Simulation summary

underdense amorphous InGaZnO4 of density 5.24 g/cm³, Zn atom (bonded to 4 O; to 5 O without the defect; 2.29 Å from the defect) at an O vacancy (charge 0; the missing O was bonded to 2 In and 2 Zn; nearest metals In at 1.5 Å, Zn at 2.3 Å, In at 2.3 Å, Zn at 3.3 Å and Ga at 3.4 Å) by LAK on r2SCAN geometries (remark: such values missed their lab check; a learned potential made the glass) -> C_Q(⁶⁷Zn) -24.2 MHz